Computed values

crystal & functional & remark & activation energy relative to the separately adsorbed reactants [eV] \\
\hline
elementary step Rh(C2H5)(PF3)2* + H* → Rh(PF3)2* + C2H6* on Al/Rh-terminated RhAl(110) & optB88-vdW//rev-vdW-DF2 & the same calculation in rev-vdW-DF2 missed its lab check & 0.41 \\
elementary step SiH4* + Cl* → SiH3* + HCl* on Co/Si-terminated CoSi(100) & r2SCAN+rVV10//rev-vdW-DF2 & the same calculation in rev-vdW-DF2 missed its lab check; the slab's lower magnetic state isn't used & 0.71 \\
reaction 2 NH2* → NH3* + NH* on N-terminated ε-TaN(10-11) & optB88-vdW//rev-vdW-DF2 & the same calculation in rev-vdW-DF2 missed its lab check & 1.38 \\
reaction Ti(N(CH3)2)2* + H* → Ti(N(CH3)2)* + HN(CH3)2* on Si-terminated C54-TiSi2(111) & r2SCAN+rVV10//rev-vdW-DF2 & the same calculation in rev-vdW-DF2 missed its lab check; the saddle is only one stage's, and another may be higher; DFT didn't follow the whole path & 1.07 \\
surface step CH3* + O* → CH2* + OH* on the (110) face of tungsten & rev-vdW-DF2 & this method missed its lab check & 1.40 \\
reaction Mo(CH2CHCH2)Cp(CO)2* + O* → MoCp(CO)2* + CH2CH(CH2)O* on Mo(110) & rev-vdW-DF2 & this method missed its lab check; only an estimate, as no saddle converged & 1.39 \\
surface step CoCl2* + Si* → CoCl* + SiCl* on the (0001) face of cobalt & optB88-vdW//rev-vdW-DF2 & the same calculation in rev-vdW-DF2 missed its lab check; the saddle is only one stage's, and another may be higher; DFT didn't follow the whole path & 0.41 \\
cyclo[CCCH2CH2CCCH2CH]* + O* → cyclo[CCCH2CHCCCHCH2]* + OH* on Rh(211) & r2SCAN+rVV10//rev-vdW-DF2 & the same calculation in rev-vdW-DF2 missed its lab check; the slab's lower magnetic state isn't used & 1.44 \\
reaction of adsorbed Ti(CH3)Cl3 with adsorbed AlCl3 to give adsorbed Ti(CH3)Cl2 and adsorbed AlCl4 on Al-terminated γ-TiAl(110) & RPBE//rev-vdW-DF2 & further bonds break past the saddle & 0.90 \\
surface step CCHCHCHCCHC* + O* → CCHCCHCHCC* + OH* on the (10-11) face of ruthenium & rev-vdW-DF2 & this method missed its lab check & 1.75 \\
the reaction CH3N(CH2)CHC(CH2)O* + O* → CH2N(CH2)CHC(CH2)O* + OH* on Cu(111) & r2SCAN+rVV10//rev-vdW-DF2 & the same calculation in rev-vdW-DF2 missed its lab check & 0.58 \\
conversion of adsorbed Al(C2H5)3I and adsorbed ScI2 into adsorbed Al(C2H5)2I and adsorbed Sc(C2H5)I2 on Al/Sc-terminated Al3Sc(111) & optB88-vdW//rev-vdW-DF2 & the same calculation in rev-vdW-DF2 missed its lab check; the saddle is only one stage's, and another may be higher; DFT didn't follow the whole path & 0.38 \\